Calculated properties

In the lab, unstrained Co2MnGa (L21, Fm-3m) shows an ordered moment of 3 μB (for Mn). DFT (r2SCAN) gives Heusler Co₂MnGa (-1% biaxial strain in the (111) plane) a density of states within about 0.2 eV of the Fermi level of 0.625 states/eV per atom, a mean Fermi velocity of 2.286 10⁵ m/s, a spin polarisation near the Fermi level of 23.51 %, a largest spin moment on one atom of 2.963 μB, an energy relative to the unstrained cell of 3.120 meV/atom and a mean in-plane stress, positive in tension of -4.736 GPa. SOGGA predicts that lithium niobite (LiNbO₂) (+2% biaxial strain in the (10-10) plane) has an energy relative to the unstrained cell of 7.568 meV/atom and a mean in-plane stress, positive in tension of 6.769 GPa. PET-MAD-S 1.6 (machine-learned potential) gives K3Ag3Sb2 [R-3m] an elastic constant C44 of 11.37 GPa, a Poisson's ratio (Hill average) of 0.295, a longitudinal speed of sound in a polycrystal of 2.655 km/s, a transverse speed of sound in a polycrystal of 1.432 km/s and an elastic Debye temperature of 151.0 K. DFT (r2SCAN) gives LaSc3N4 [P-43m] a lowest optical phonon at the zone centre (negative if imaginary) of 154.8 cm⁻¹, a mean lattice thermal conductivity at 300 K of 23.60 W/(m K) and a mean lattice thermal conductivity at 300 K with a single isotope of each element of 23.61 W/(m K). DFT (r2SCAN) predicts that MgHgZn₃Te₅ [No. 160] (remark: doubtful: two programs disagree under PBEsol) has a mean lattice thermal conductivity at 300 K of 2.705 W/(m K), a lattice thermal conductivity along the c axis at 300 K of 1.285 W/(m K) and a mean lattice thermal conductivity at 300 K with a single isotope of each element of 2.773 W/(m K). DFT-PBEsol gives Zn₃Al [No. 65] a mean Fermi velocity of 13.68 10⁵ m/s, a Drude plasma energy (mean over directions) of 10.88 eV and a resistivity times mean free path, ρλ (mean over directions) of 6.381 10⁻¹⁶ Ω m². DFT-PBEsol predicts that ordered In₀.₂Al₀.₈N [No. 160] has a static dielectric constant of 9.5. hybrid DFT (HSE06) predicts that CsSiS₃ [No. 2] (+1.5% uniaxial strain along [100]) has a computed band gap of 3.32 eV. HSE12+SOC predicts that MgPt4PdSb [P4/mmm] has a volume of 16.7 Å³ per atom. r2SCAN+rVV10 predicts that V₆Mo₃MnCr₂ [No. 65] (+1.2% uniaxial strain along [010]) has a density of states within about 0.4 eV of the Fermi level of 0.752 states/eV per atom, an energy relative to the unstrained cell of 0.740 meV/atom and a uniaxial stress, positive in tension of 1.657 GPa. hybrid DFT (HSE06) gives Sr2ZnAl6 [C2/m] (on the lattice of Ca2ZnAl6) a computed band gap of 0.00 eV. AM05 predicts that LaAuZnSb₂ [No. 156] has a formation energy of -0.45 eV per atom.